rev-vdW-DF2 gives the reaction Al(CH2CHCH2)(N(CH3)2)* → Al(N(CH3)2)* + CH2CHCH2* on Al/Ni-terminated NiAl(110) an Al-C bond length in the transition state (breaking bond) of 3.25 angstrom, a ν‡ (magnitude of the imaginary frequency, fixed slab) of 29 1/cm, a net Bader charge of the adsorbate at the transition state of 0.06 e and a ZPE correction to the forward barrier of -0.05 eV.
rev-vdW-DF2 gives Al(CH3)Br2* decomposition to AlBr2* + CH3* on an Al-terminated γ-TiAl(110) slab an Al-C bond length in the transition state (breaking bond) of 2.67 angstrom, a ν‡ (magnitude of the imaginary frequency, fixed slab) of 81 1/cm, a net Bader charge of the adsorbate at the transition state of -1.45 e and a ZPE correction to the forward barrier of -0.01 eV.